Computed values

FePt2Ag (C2/m) by r2SCAN → electronic density of states near the Fermi level (within about 0.4 eV) 0.602 states/eV per atom, near-E_F spin polarization -52.86 %, largest local spin magnetic moment μ_spin 3.494 Bohr magnetons
In₃CuNi₂ (Cmmm, #65) by LDA (remark: doubtful: the average over energy may be far from the value at the Fermi level itself, and can even change the other way) → electronic density of states near the Fermi level (within about 0.4 eV) 0.430 states/eV per atom
LiSc (P4/mmm) by PBE → electronic density of states near the Fermi level (within about 0.4 eV) 1.266 states/eV per atom
ordered SnTe₁.₅Se₀.₅ (Cm, #8) by PBE+D3(BJ) → electronic density of states near the Fermi level (within about 0.4 eV) 0.513 states/eV per atom
AlCu₃ (P2₁/m, #11) by r2SCAN → electronic density of states near the Fermi level (within about 0.4 eV) 0.264 states/eV per atom
hcp Cd (101̄0) surface, thickness t = 12.7 Å by PBE+D3 → electronic density of states near the Fermi level (within about 0.4 eV) 0.321 states/eV per atom
WSiC₂ (P3m1, #156), neutral carbon vacancy defect (Vac(C)) (next to 4 W), cell size N_atoms = 32 by r2SCAN → electronic density of states near the Fermi level (within about 0.4 eV) 0.269 states/eV per atom
NbTiO₄ (I4̄m2, #119) by PBE (remark: doubtful) → electronic density of states near the Fermi level (within about 0.4 eV) 0.510 states/eV per atom, near-E_F spin polarization 54.39 %
Al₂Hf (Fd3̄m, #227), substitutional gold on the aluminum site (Au(Al)), dopant: Au, 6.25% by PBE → electronic density of states near the Fermi level (within about 0.4 eV) 0.388 states/eV per atom
Sn5Ge11 (Pmm2), neutral Ge vacancy (site 4 of 7), 32-atom cell by r2SCAN → electronic density of states near the Fermi level (within about 0.4 eV) 0.180 states/eV per atom
Nb₃Ta₂HfN₆ (Pm, #6), neutral niobium vacancy defect (Vac(Nb)) (site 1 of 3), cell size N_atoms = 24 by r2SCAN → electronic density of states near the Fermi level (within about 0.4 eV) 0.251 states/eV per atom
fluorite-type CuAl₂, substitutional zinc on the copper site (Zn(Cu)), substitution level 1/8 by PBEsol → electronic density of states near the Fermi level (within about 0.4 eV) 0.274 states/eV per atom
PtIrMo₆ (Pm3̄, #200) by PBE → electronic density of states near the Fermi level (within about 0.4 eV) 1.099 states/eV per atom
Co₆MoTa (P4/mmm, #123) by r²SCAN+rVV10 → electronic density of states near the Fermi level (within about 0.4 eV) 0.564 states/eV per atom, near-E_F spin polarization -36.68 %, largest local spin magnetic moment μ_spin 0.689 Bohr magnetons
MoZr₃N₄ (P6̄m2, #187) by PBE → electronic density of states near the Fermi level (within about 0.4 eV) 0.537 states/eV per atom
ScMg₄Na (F4̄3m, #216), substitutional tantalum on the scandium site (Ta(Sc)), substitution level 1/4 by PBE → electronic density of states near the Fermi level (within about 0.4 eV) 0.747 states/eV per atom